Calculated properties

formula	symmetry	case	functional	result
ScCu2In3	P6/mmm	-	HSE06 hybrid DFT	cell volume per atom 20.0 A^3/atom
B$_2$PSb	R3m	+1.5% uniaxial strain along [0001]	r2SCAN meta-GGA	lattice constant a 3.470 Å; lattice parameter c 34.61 Å; crystallographic density D$_x$ 4.813 g cm⁻³; average nearest-neighbour interatomic distance 2.063 Å; shortest Sb–X distance (X in the first shell) 2.182 Å; first-shell Sb bond distance (max.) 2.332 Å